Calculated properties

[EAM (force field)] CoPtAuCu [Pmm2] (remark: without LO-TO splitting): ω_max(Γ) = 226 1/cm
[PBEsol] half-Heusler HfNiSi (remark: without LO-TO splitting): ω_max(Γ) = 310 1/cm
[PET-OMat-S (machine-learned potential)] CoCuSi4 [No. 166] (remark: without LO-TO splitting): ω_max(Γ) = 388 1/cm
[SevenNet-l3i5 (machine-learned potential)] MoN2Ti [No. 164] (remark: without LO-TO splitting): ω_max(Γ) = 571 1/cm
[PET-OMat-S (machine-learned potential)] B2FeNi3 [No. 42] (remark: not the ground state; without LO-TO splitting): ω_max(Γ) = 492 1/cm
[PET-OMat-S (machine-learned potential)] CdHgSeTe [No. 156] (remark: without LO-TO splitting): ω_max(Γ) = 161 1/cm
[PBEsol] AgGaSeTe [No. 156] (remark: without LO-TO splitting): ω_max(Γ) = 172 1/cm
[PET-OMAD-S (machine-learned potential)] Ag2CuIn [No. 156] (remark: without LO-TO splitting): ω_max(Γ) = 198 1/cm
[PBE] Al5Cu2Ni3 [No. 123] (remark: without LO-TO splitting): ω_max(Γ) = 346 1/cm
[PBE] HgSeTeZn [No. 160] (remark: without LO-TO splitting): ω_max(Γ) = 165 1/cm
[PET-OMat-S (machine-learned potential)] RhMnS4 [P21/c] (remark: without LO-TO splitting): ω_max(Γ) = 406 1/cm
[LDA] BiGaNiZn [No. 156] (remark: without LO-TO splitting): ω_max(Γ) = 258 1/cm